First-principles data

According to r²SCAN+rVV10, RbLaSi(CN2)4 [I-4, No. 82] has a crystallographic density D_x of 2.86 g cm⁻³, a decomposition energy ΔE_d (compound minus competing phases) of 34 meV/atom and a cohesive energy per atom of 5.91 eV atom⁻¹.
At the r2SCAN level, cubic double perovskite Ba2ScTaO6 shows a r2SCAN phonon thermal conductivity in the a direction at 300 K from Boltzmann transport theory of 7.54 W m-1 K-1, a κ_ph(300 K) parallel to b from the Peierls–Boltzmann equation at the r²SCAN level of 7.54 W m-1 K-1, a c-axis lattice thermal conductivity at 300 K from the Boltzmann transport equation with r2SCAN of 7.54 W m-1 K-1, a mean free path above which phonons carry half of the heat at 300 K (Boltzmann transport, r²SCAN) of 23.2 nm, a κ_L (avg., isotopically pure, 300 K, r2SCAN-BTE) of 7.57 W m-1 K-1 and a fractional four-phonon contribution to the inverse lifetime of heat-carrying phonons at 300 K from Boltzmann transport theory at the r2SCAN level of 8.0 %.
At the full matrix elements in PBEsol, on HSE06's bands level, rock-salt magnesium sulfide (carriers: holes) shows a hole mobility calculated with full matrix elements of 18 cm²/(V s).
According to r2SCAN, Ca2Rh3Sb [R-3m] has a rigidity modulus of 50 GPa and a Young's modulus of 131 GPa.
According to r2SCAN, Ti3GaC4 [Pm-3m] has a volume of 10 A^3/atom.
At the r²SCAN+D4 level, AlSiS [R-3m, No. 166] shows a crystallographic density D_x of 2.25 g cm⁻³ and a decomposition energy ΔE_d (compound minus competing phases) of 23 meV/atom.
At the r²SCAN+U level, MgCd2(PO4)2 [P-1, No. 2] shows a rigidity modulus of 33 GPa and a Young's modulus of 87 GPa.
According to Boltzmann equation in r²SCAN+rVV10, InSbTe3 [P2_1/m, No. 11] (temperature: 300) (remark: without scattering by electrons) has a Tr(κ_L)/3 at 300 K from DFT (r2SCAN) and the Boltzmann transport equation of 1.20 W m-1 K-1, a lattice contribution to the thermal conductivity along the least conducting axis at 300 K, calculated by solving the BTE with the r²SCAN functional of 0.51 W m-1 K-1 and a maximum-to-minimum directional phonon thermal conductivity ratio at 300 K from vdW-corrected r²SCAN of 3.22.